Crystal & Space group & Case & Functional & Result \\
\hline
CoRuAlGe & No. 216 & - & DFT-r2SCAN & average Bader charge of Co -0.56 e; average Bader charge of Ru -1.65 e; average Bader charge of Al 2.08 e; average Bader charge of Ge 0.14 e \\
C$_{14}$H$_8$CuN$_4$S$_2$ & No. 15 & - & r2SCAN+rVV10 shifted to the HSE06 gap & 589 nm refractive index for polarization 54° off the c-axis 1.60; index of refraction along b at a wavelength of 589 nm 1.96; n (λ = 589 nm, E at 31° to a) 2.26 \\
C$_{11}$H$_{14}$N$_4$ & No. 2 & - & r2SCAN+rVV10 & effective mass of holes at an angle of 10° to [110] 3.3 m_0; effective mass of holes at an angle of 10° to [1−10] 20 m_0; valence-band hole effective mass at an angle of 9° to the reciprocal axis c* 34 m_0 \\
SrAu$_2$In$_2$ & No. 139 & - & DFT-r2SCAN & reflectance dip wavelength 740 nm; dip reflectance 65 % \\
SrZr$_4$N$_6$ & No. 63 & - & DFT-r2SCAN & conduction-band effective mass along a 0.43 m_0; effective mass of electrons along the crystallographic b axis 1.4 m_0; electron effective mass along the c axis 2.0 m_0 \\
La$_2$YPd$_2$AgIn$_3$ & No. 38 & - & DFT-r2SCAN & occupation n_5d per La atom 2.1; E$_F$-referenced center of mass of the occupied La 5d partial DOS -2.14 eV; occupation n_4f per La atom 0.2; E$_F$-referenced center of mass of the occupied La 4f partial DOS -1.62 eV; occupation n_4d per Y atom 1.9; E$_F$-referenced center of mass of the occupied Y 4d partial DOS -2.07 eV \\
Y$_2$Sc$_4$Si$_3$O$_2$ & No. 139 & - & DFT-r2SCAN & electric field gradient (EFG) V$_{zz}$ at oxygen nuclei -0.19 ×10²¹ V/m²; oxygen electric field gradient (EFG) asymmetry parameter 0.00; size of the O NMR quadrupolar coupling C$_Q$ 0.119 MHz; highest O NQR frequency 0.036 MHz \\
RhPt$_2$Au & No. 123 & - & DFT-r2SCAN & mean Bader basin volume V$_{Bader}$ of Rh 13.4 Å3; mean Bader basin volume V$_{Bader}$ of Pt 16.2 Å3; mean Bader basin volume V$_{Bader}$ of Au 16.3 Å3 \\
NaNi(SO$_4$)$_2$ & No. 147 & - & r2SCAN+U & splitting between the top valence band and the next same-spin band 0.09 eV \\
Co$_6$RhIr & No. 187 & 193Ir Mössbauer spectrum & DFT-r2SCAN & Ir Mössbauer isomer shift with respect to iridium metal 0.79 mm/s \\
BaLaCuSi$_3$ & No. 69 & - & DFT-r2SCAN & L* value 73; CIE a* -3; colour coordinate b* 2; C* (CIELAB color) 3 \\
TaNbW & Fmm2 & - & DFT-r2SCAN & ε″ (interband, 0.5 eV) 58; ε″ (interband, 0.75 eV) 30; ε″ (interband, 1 eV) 20; ε″ (interband, 1.25 eV) 17; ε″ (interband, 1.5 eV) 17; ε″ (interband, 2 eV) 20 \\
La$_2$RhGe & No. 38 & - & DFT-r2SCAN & occupation n_4s per Ge atom 1.3; E$_F$-referenced center of mass of the occupied Ge 4s partial DOS -8.27 eV; occupation n_4p per Ge atom 2.9; E$_F$-referenced center of mass of the occupied Ge 4p partial DOS -2.10 eV \\
LiCeCuP$_2$ & No. 156 & - & DFT-r2SCAN & electric field gradient (EFG) V$_{zz}$ at lithium nuclei 0.014 ×10²¹ V/m²; lithium electric field gradient (EFG) asymmetry parameter 0.00; size of the Li NMR quadrupolar coupling C$_Q$ 0.013 MHz; highest Li NQR frequency 0.007 MHz; electric field gradient (EFG) V$_{zz}$ at copper nuclei -0.076 ×10²¹ V/m²; copper electric field gradient (EFG) asymmetry parameter 0.00 \\
AgPbSF & No. 129 & - & DFT-r2SCAN & occupation n_3p per S atom 4.9; occupied S 3p band center relative to the valence band maximum -2.37 eV; occupation n_2p per F atom 5.6; occupied F 2p band center relative to the valence band maximum -4.95 eV \\
Mg$_4$NiPd$_2$ & No. 166 & - & DFT-r2SCAN & nickel 3d density of states at the Fermi energy per eV per nickel atom 0.60; palladium 4d density of states at the Fermi energy per eV per palladium atom 0.12 \\